amorphous In-Ga oxide (In:Ga = 2:1), In atom (with a share of the trapped electrons; neighbours O at 2.08, 2.25, 2.28, 2.28 and 2.29 Å; nearest metal In at 3.01 Å; 2.08 Å from the defect) at an O vacancy (charge 0; the missing O was bonded to 3 In and 1 Ga; nearest metals In at 2.0 Å, In at 2.1 Å, In at 2.1 Å, Ga at 2.3 Å and Ga at 4.0 Å); r2SCAN (remark: such values missed their lab check, which had only other elements; a learned potential made the glass; it may ionize in a larger cell); ¹¹⁵In NMR quadrupolar coupling parameter C_Q -162 MHz; η (EFG) 0.88
hafnon (HfSiO4), defect pair of aluminum on the silicon site and nitrogen on the oxygen site (Al_Si–N_O), charge +3, C1 symmetry, local vibrational mode: the only one, mainly a stretch of O-N; HSE06 at r2SCAN's lattice (remark: its lab check passed, but had no case like this); harmonic vibrational frequency 1942 cm⁻¹
GaP, titanium on the gallium site (Ti_Ga), charge -1, spin 1, about Td symmetry, nucleus: P with 3 Ga at 2.33 Å and 1 Ti at 2.45 Å, 2.45 Å from the atom with the most spin, mean of 4 alike; HSE06 (remark: the isotropic part lacks core polarization); A_iso(³¹P) -48.6 MHz; b(³¹P) (A∥ = a + 2b) -0.82 MHz
non-crystalline In–Ga–Zn oxide with [In]:[Ga]:[Zn] = 1:3:2, H atom (of a hydroxyl; nearest O at 0.974 and 2.16 Å; its O has Zn at 1.96 Å (which has 5 O), Zn at 2.03 Å (4 O), In at 2.56 Å (4 O)) at interstitial H (charge -1; as a hydroxyl; nearest metals Zn at 2.4 Å, Zn at 2.4 Å, Zn at 2.4 Å, Ga at 2.6 Å and In at 2.7 Å); HSE06 on r2SCAN geometries (remark: such values missed their lab check, which had only other elements; a learned potential made the glass; metals trap two of the electrons, and in HSE06 such forms are almost never as stable as charge +1; includes a lasting rearrangement of the glass); quadrupolar coupling C_Q(²H) 0.268 MHz; η (EFG) 0.03
a free-standing (111) film of 6 cation layers cut from polar orthorhombic (Pca21) ZrO2, polar axis c, 1×2 cell, with 2 × (OH⁻ added on the positive face and H⁺ added on the negative face), doped with 2 Al for Zr and 1 O vacancy per 92 Å² cell, dopants in the outermost cation layer at the polarization's positive face; one-shot HSE06 on r2SCAN+rVV10 orbitals and geometries (remark: not checked against measurements; includes a lasting rearrangement of the host); solution energy relative to corundum and monoclinic ZrO2 0.203 eV per Al
monoclinic HfO2 in P21/c, C on O's site next to Y on Hf's site, charge 0, spin 1/2, on the O site with 3 Hf at a mean 2.08 Å, about C1 symmetry, nucleus: C with 1 O at 1.47 Å, 2 Hf at 2.14 to 2.23 Å and 1 Y at 2.83 Å, part of the defect and with the most spin; HSE06; smallest-magnitude principal value of the ¹³C hyperfine tensor 11.1 MHz; intermediate-magnitude principal value of the ¹³C hyperfine tensor 17.2 MHz; ¹³C hyperfine tensor eigenvalue with the largest absolute value 208 MHz; core contribution to A_iso(¹³C) -73.3 MHz
MgO, defect pair of boron on the magnesium site and a missing oxygen atom (B_Mg–V_O), charge +1, Cs symmetry, local vibrational mode: the highest of 2, an asymmetric O-B-O stretch; r2SCAN; fractional contribution of the defect's boron atom to the kinetic energy of the mode 0.67; kinetic energy distribution (KED) fraction for the more strongly contributing of 2 O atoms located 1.43 Å from the defect B 0.14; fraction of the mode's kinetic energy on an O atom 1.43 Å from the defect's B (smaller fraction of 2 such atoms) 0.13; angle between ⟨110⟩ and the displacement of the defect B atom 0 °
non-crystalline In–Ga–Zn oxide with [In]:[Ga]:[Zn] = 5:1:6, Zn atom (bonded to 4 O; 3.75 Å from the defect) at an O vacancy with one H 2.7 Å away (charge -1; as H on metal; the missing O was bonded to 1 In, 1 Ga and 1 Zn; the metals nearest to the vacant site are Ga at 1.6 Å, Zn at 1.7 Å, In at 2.3 Å, Zn at 3.2 Å and Zn at 3.7 Å); HSE06 on r2SCAN geometries (remark: such values missed their lab check; a learned potential made the glass; it may ionize in a larger cell; metals trap two of the electrons, and in HSE06 such forms are almost never as stable as charge +1); ⁶⁷Zn quadrupole coupling constant (C_Q) 15.8 MHz